Computed values

r²SCAN+rVV10 gives alpha-Sc(10-10) (film 11.5 angstroms in thickness) a N(E) within ~0.2 eV of E_F of 1.758 states/eV per atom.

DFT-PBE predicts that ordered In0.75Ga0.25Te(100) [No. 121] (film 4.1 angstroms in thickness) has a conduction band minimum below the vacuum level of 4.28 eV.

DFT (LDA) predicts that a neutral cobalt-site vacancy (next to 6 Co, 1 Ge and 6 Si) in ordered CoGe0.25Si0.75 [No. 146] (relative to the pure elements, supercell of 32 atoms) (remark: doubtful: it includes the strain energy of another functional's geometry) has an E_form of 1.76 eV.

DFT-r2SCAN gives Co2Fe(11-20) [No. 187] (film 3.7 angstroms in thickness) (remark: doubtful: it includes the strain energy of another functional's geometry) a specific surface energy of 2.17 J/m².